Simulation summary

r2SCAN+U run on NiGeO3 [No. 148] finished: shear modulus = 106 GPa, tensile modulus = 273 GPa
r²SCAN run on Sc3V15C13 [No. 10] finished: shear modulus = 132 GPa, tensile modulus = 328 GPa
r²SCAN run on Li2TaGa [No. 99] finished: density = 6.70 g/cc, cohesive energy = 3.48 eV/atom, total DOS at the Fermi energy = 0.277 per eV per atom
the study of a defect (r2SCAN, against HSE06's band edges, with one trapped carrier's self-interaction removed) run on CuAlSnS4 [No. 82], hydrogen interstitial defect finished: ΔH_f of the defect at E_F = E_VBM + E_g/2 in its most favorable growth limit = 1.30 eV
r²SCAN run on Zr4CuAl7 [No. 164], (11-22) slab finished: surface energy σ = 1.84 J m⁻²
r²SCAN run on Ir6CuBeGa4 [No. 99], (001) slab finished: surface energy σ = 2.07 J m⁻²
r2SCAN+rVV10 run on BaPaW2N6 [No. 123] finished: density = 8.99 g/cc, formation energy with respect to competing phases = -51 meV per atom, cohesive energy = 6.63 eV/atom, total DOS at the Fermi energy = 0.28 per eV per atom
r2SCAN+rVV10 run on germanium [No. 10] finished: Wulff-shape surface energy Σγ_hkl A_hkl/ΣA_hkl = 1.00 J m⁻², Wulff area fraction of the main facet family = 37 %, flatness of the minimum-surface-energy crystal shape = 1.45, elongation of the Wulff shape = 1.05, equilibrium morphology sphericity = 0.90, formation energy E_f of 5 nm NPs = 0.237 eV/atom [observed: Ge (Fd-3m): surface energy 1.06 J/m² ({111} implied)]